Calculated properties

[r2SCAN+rVV10] Pt(111) clean surface, reaction Cl* + H* → HCl (ligand's removal by adsorbed hydrogen; following HCl → Cl* + H*), 1.07 nm² cell (remark: its electronic state is in doubt): d(H–Cl) at the TS (bond formed) = 1.34 angstrom, TS bond length r(H–Pt), shortest of 3 bonds broken in the reaction = 3.20 angstrom, TS bond length r(H–Pt), longest of 3 bonds broken in the reaction = 5.51 angstrom, TS bond length r(Cl–Pt), shortest of 3 bonds broken in the reaction = 2.70 angstrom, TS bond length r(Cl–Pt), longest of 3 bonds broken in the reaction = 3.72 angstrom, lower bound on the TS imaginary frequency = 64 cm-1